Computed values

CdZnO2 (cadmium zinc oxide) (Pna2_1), (100)-oriented surface, 8.8 Å thick by HSE → average nearest-neighbor distance 1.961 Å, distance between the top and bottom atomic planes of the slab 7.049 Å, minimum atomic pair distance r_min 1.846 Å
2H-barium nickelate(11-20) surface, 8.4 Å thick by HSE → average nearest-neighbor distance 1.997 Å, distance between the top and bottom atomic planes of the slab 7.914 Å, minimum atomic pair distance r_min 1.808 Å
N2 O1 Ta1 Y1(010) surface (Pmc2_1), 6.1 Å thick by HSE → average nearest-neighbor distance 2.011 Å, distance between the top and bottom atomic planes of the slab 4.603 Å, minimum atomic pair distance r_min 1.915 Å
S2 Sb1 (C2/m), 2D slab, 2 layers thick by HSE06+D3 → average nearest-neighbor distance 2.291 Å, vertical distance between the top and bottom atoms 7.641 Å, average layer spacing d_avg 5.216 Å
Pd3Cu, (0001) film, about 9 Å thick, with Mn for the outermost Cu by GGA-PBEsol → average nearest-neighbor distance 2.666 Å, vertical distance between the top and bottom atoms 6.699 Å, separation between a replacement atom and the closest atom in the rest of the thin film 2.667 Å
L12 TiIr3(311) surface (Pm-3m), 4.6 Å thick by r²SCAN → average nearest-neighbor distance 2.575 Å, distance between the top and bottom atomic planes of the slab 3.186 Å, minimum atomic pair distance r_min 2.521 Å
La3AuS6 (lanthanum gold sulfide) (P-1), (110)-oriented surface, 7.1 Å thick by HSE → average nearest-neighbor distance 2.565 Å, distance between the top and bottom atomic planes of the slab 6.172 Å, minimum atomic pair distance r_min 2.373 Å
PdZrAs2 (palladium zirconium arsenide) (P4/nmm), (100)-oriented surface, 9.7 Å thick by r²SCAN → average nearest-neighbor distance 2.608 Å, distance between the top and bottom atomic planes of the slab 8.082 Å, minimum atomic pair distance r_min 2.459 Å